DFT results

- α-quartz SiO2(10-10) with 7.6 vicinal silanols per 100 Å², etch step (*O)SiF3 + HF(g) + NH3(g) → *OH + NH3(g) + SiF4(g) (HF breaking the last Si-O back bond, with NH3 as the proton's relay; once the site has reacted with 2 HF), A_cell = 1.31 nm²: transition-state theory on r2SCAN+rVV10 (remark: this method missed its lab check on barriers; a higher saddle may lie on the way; a proton is already shared or passed in the adsorbed state; the products lie above the transition state) log10 of the rate constant in s⁻¹ for reaction from the adsorbed state at 25 °C -9.9, log10 of the rate constant in s⁻¹ for reaction from the adsorbed state at 250 °C -0.2, log10 of the rate constant in s⁻¹ for reaction from the adsorbed state at 600 °C 5.0